DFT results

[r2SCAN] AgPbSb in F-43m: volume = 27.6 Å³ per atom
[PBEsol] TiNi5Sb in P4/mmm: bulk modulus = 171 GPa
[PET-OMAD-S (machine-learned potential)] KZnSb in P4/nmm: bulk modulus = 24 GPa
[LDA] TaNb3Rh4In2 in Amm2 (remark: doubtful: it includes the strain energy of another functional's geometry): formation energy = -0.35 eV per atom
[HSE06] GaMoO4F in P4/nmm, at 12 GPa: volume = 12.0 Å³ per atom
[PBEsol] scheelite-type YVO4: highest zone-centre vibration of the computed cell = 829.8 cm⁻¹
[r2SCAN+SOC] La2PdCuAl4 in Amm2: theoretical band gap = 0.00 eV
[optPBE-vdW] AgMg2GaO4 in I-42m: theoretical smallest direct gap = 1.384 eV
[HSE12] MgBeSbH in P3m1: lowest optical phonon at the zone centre (negative if imaginary) = 61.07 cm⁻¹
[HSE06] PbHg3S2Te2 in Amm2: theoretical smallest direct gap = 1.196 eV, hole mass (harmonic mean over directions) = 0.551 m_e
[PBEsol+D3(BJ)] AgMg3Zn2 in Amm2: formation energy = -0.11 eV per atom
[LDA] Cd3Al3SbAs2Se3 in Cm: electron effective mass = 0.08 electron masses
[PBEsol] MgCd2ZnTe4 in Cm: longitudinal speed of sound in a polycrystal = 3.383 km/s, transverse speed of sound in a polycrystal = 1.654 km/s, elastic Debye temperature = 173.6 K
[PBEsol] anti-ThCr2Si2-type La2BiO2, +1.12% shear strain between [001] and [100] (remark: without LO-TO splitting): highest zone-center phonon = 435 cm⁻¹
[r2SCAN] In3Ga2As5 in R3m, +3% biaxial strain in the (0001) plane, other dimensions held: energy relative to the unstrained cell = 20.13 meV/atom, mean in-plane stress, positive in tension = 3.833 GPa
[PBEsol] thortveitite-type Mn2As2O7 (remark: not the ground state): lowest optical phonon at the zone centre (negative if imaginary) = -85.52 cm⁻¹